Calculations on La3Cu3Sb4 (space group I-43d) with HSE06 with spin–orbit coupling yield a undoped carriers of each sign (300 K) of 7.1e+15 per cm³, a undoped carriers of each sign (600 K) of 1e+18 per cm³ and a undoped carriers of each sign (900 K) of 7.2e+18 per cm³.

With r2SCAN with spin–orbit coupling, we obtain for Ga2SrTe4 (space group #97) (remark: The undoped crystal's own electrons and holes change the coefficient by 10 μV/K or more up to 10¹⁸ per cm³ at 600 K and up to 10¹⁹ at 900 K, and the second set's often at heavier doping and lower temperature too. Those values, of which some even have their sign reversed, hang on the gap, and on giving electrons and holes the same relaxation time. r2SCAN usually makes a gap too narrow. HSE06 gives these bands a gap of 0.71 eV) a undoped carriers of each sign (300 K) of 3e+15 per cm³, a undoped carriers of each sign (600 K) of 4.5e+17 per cm³ and a undoped carriers of each sign (900 K) of 3.3e+18 per cm³.

With r2SCAN with spin–orbit coupling, we obtain for BiZnBa2As (space group #11) (remark: The undoped crystal's own electrons and holes change the coefficient by 10 μV/K or more up to 10¹⁸ per cm³ at 600 K and up to 10¹⁹ at 900 K, and the second set's often at heavier doping and lower temperature too. Those values hang on the gap, and on giving electrons and holes the same relaxation time. r2SCAN usually makes a gap too narrow. HSE06 gives these bands a gap of 0.57 eV) a undoped carriers of each sign (300 K) of 7.3e+15 per cm³, a undoped carriers of each sign (600 K) of 1.1e+18 per cm³ and a undoped carriers of each sign (900 K) of 8.1e+18 per cm³.

With r2SCAN with spin–orbit coupling, we obtain for Cu2CdGeTe4 (space group I-42m) (remark: The undoped crystal's own electrons and holes change the coefficient by 10 μV/K or more up to 10¹⁹ per cm³ at 300 K, up to 10²⁰ at 600 K and up to 10²⁰ at 900 K, and the second set's often at heavier doping and lower temperature too. Those values, of which some even have their sign reversed, hang on the gap, and on giving electrons and holes the same relaxation time. r2SCAN usually makes a gap too narrow. HSE06 gives these bands a gap of 0.48 eV) a undoped carriers of each sign (300 K) of 4.8e+18 per cm³, a undoped carriers of each sign (600 K) of 1.7e+19 per cm³ and a undoped carriers of each sign (900 K) of 3.9e+19 per cm³.

Calculations on CuSiAsS (space group #160) with HSE06 with spin–orbit coupling yield a undoped carriers of each sign (600 K) of 5.3e+15 per cm³ and a undoped carriers of each sign (900 K) of 2.6e+17 per cm³.

With HSE06 with spin–orbit coupling, we obtain for BiSrO3 (space group #15) a undoped carriers of each sign (900 K) of 5.8e+16 per cm³.

With HSE06 with spin–orbit coupling, we obtain for tungsten ditelluride (space group #187) a undoped carriers of each sign (600 K) of 7.1e+15 per cm³ and a undoped carriers of each sign (900 K) of 3.5e+17 per cm³.

Calculations on RhSnSbO6 (space group P42nm) with r2SCAN with spin–orbit coupling (remark: The undoped crystal's own electrons and holes change the coefficient by 10 μV/K or more up to 10¹⁸ per cm³ at 900 K, and the second set's often at heavier doping and lower temperature too. Those values hang on the gap, and on giving electrons and holes the same relaxation time. r2SCAN usually makes a gap too narrow. HSE06 gives these bands a gap of 2.64 eV; The holes are so heavy that they may hop rather than move in bands, which the calculation assumes) yield a undoped carriers of each sign (900 K) of 1.5e+17 per cm³.

Calculations on CuGaSeS (space group I212121) with HSE06 with spin–orbit coupling yield a undoped carriers of each sign (900 K) of 6.5e+14 per cm³.

With r2SCAN with spin–orbit coupling, we obtain for Na3AlAs2 (space group Ibam) a undoped carriers of each sign (900 K) of 9.8e+15 per cm³.

Calculations on Ca2CdAs2 (space group Cmc21) with r2SCAN with spin–orbit coupling yield a undoped carriers of each sign (900 K) of 1.2e+16 per cm³.

With HSE06 with spin–orbit coupling, we obtain for In2MgTe2Se2 (space group #5) a undoped carriers of each sign (900 K) of 4.5e+14 per cm³.